{"formula": "electron-impact ion-pair formation from gas-phase FeI2(CO) producing FeI2⁻ and CO⁺", "xc": "ωB97M-V//ωB97X-D3(BJ)", "remark": "not checked against measurements", "minimum energy thermochemically required for the reaction at 0 K [eV]": 12.22}
{"formula": "the gas-phase dissociative ionization e⁻ + AsO2Br → AsO2 + Br⁺ + 2 e⁻", "xc": "B2GP-PLYP-D3(BJ)//ωB97X-D3(BJ)", "remark": "not checked against measurements", "minimum energy thermochemically required for the reaction at 0 K [eV]": 13.74}
{"formula": "the gas-phase dissociative electron attachment e⁻ + GaMe(SH) → GaMe + SH⁻", "xc": "CCSD(T)//ωB97X-D3(BJ)", "remark": "not checked against measurements", "minimum energy thermochemically required for the reaction at 0 K [eV]": -0.27}
{"formula": "gas-phase dissociative electron attachment e⁻ + ZnH(NHtBu) → Zn(NHtBu)⁻ + H", "xc": "B2GP-PLYP-D3(BJ)//ωB97X-D3(BJ)", "remark": "not checked against measurements", "minimum energy thermochemically required for the reaction at 0 K [eV]": 2.16}
{"formula": "gas-phase dissociative electron attachment e⁻ + MoCp(OH) → MoCp + OH⁻", "xc": "CCSD(T)//ωB97X-D3(BJ)", "remark": "not checked against measurements; some of this molecule's thresholds have a large triples correction", "minimum energy thermochemically required for the reaction at 0 K [eV]": 3.70}
{"formula": "gas-phase ion-pair dissociation e⁻ + SiCl2I → SiClI⁺ + Cl⁻ + e⁻", "xc": "ωB97M-V//ωB97X-D3(BJ)", "remark": "not checked against measurements", "minimum energy thermochemically required for the reaction at 0 K [eV]": 8.34}
{"formula": "gas-phase electron-impact dissociative ionization La(NH2) + e⁻ → NH2⁺ + La + 2e⁻", "xc": "ωB97M-V//ωB97X-D3(BJ)", "remark": "not checked against measurements; an atom's spin-orbit lowering may be too small", "minimum energy thermochemically required for the reaction at 0 K [eV]": 15.18}
{"formula": "the gas-phase dissociative ionization e⁻ + IBr → I⁺ + Br + 2 e⁻", "xc": "r2SCAN-D4//ωB97X-D3(BJ)", "remark": "not checked against measurements", "minimum energy thermochemically required for the reaction at 0 K [eV]": 12.17}
{"formula": "MoSF⁻ formation by electron attachment to gas-phase MoSF2 with loss of a neutral fluorine atom", "xc": "ωB97M-V//ωB97X-D3(BJ)", "remark": "not checked against measurements; a ground state's spin is unsure", "minimum energy thermochemically required for the reaction at 0 K [eV]": 3.60}
{"formula": "dissociative attachment process e + Ga(GeH3)Cl2 → Cl⁻ + Ga(GeH3)Cl in the gas phase", "xc": "CCSD(T)//ωB97X-D3(BJ)", "remark": "not checked against measurements", "minimum energy thermochemically required for the reaction at 0 K [eV]": 0.75}
{"formula": "gas-phase dissociative electron attachment e⁻ + ZnEt(OH) → ZnEt⁻ + OH", "xc": "r2SCAN-D4//ωB97X-D3(BJ)", "remark": "not checked against measurements", "minimum energy thermochemically required for the reaction at 0 K [eV]": 3.52}
{"formula": "MoOF + O⁺ + 2e⁻ channel in the electron ionization of gas-phase MoO2F", "xc": "PBE0-D3(BJ)//ωB97X-D3(BJ)", "remark": "not checked against measurements", "minimum energy thermochemically required for the reaction at 0 K [eV]": 19.88}
{"formula": "dissociative attachment process e + SnF2Br → F⁻ + SnFBr in the gas phase", "xc": "r2SCAN-D4//ωB97X-D3(BJ)", "remark": "not checked against measurements", "minimum energy thermochemically required for the reaction at 0 K [eV]": -0.28}
{"formula": "process ZrCl3(OAc)(g) + e⁻ → ZrCl3(g) + OAc⁺(g, rearranged) + 2e⁻", "xc": "r2SCAN-D4//ωB97X-D3(BJ)", "remark": "not checked against measurements", "minimum energy thermochemically required for the reaction at 0 K [eV]": 13.03}
{"formula": "the gas-phase ion-pair formation e⁻ + ZnFBr → ZnBr⁺ + F⁻ + e⁻", "xc": "CCSD(T)//ωB97X-D3(BJ)", "remark": "not checked against measurements", "minimum energy thermochemically required for the reaction at 0 K [eV]": 10.55}
{"formula": "gas-phase dissociative electron attachment e⁻ + Me2O → CH2OMe + H⁻", "case": "parent molecule: dimethyl ether", "xc": "PBE0-D3(BJ)//ωB97X-D3(BJ)", "remark": "not checked against measurements", "minimum energy thermochemically required for the reaction at 0 K [eV]": 3.33}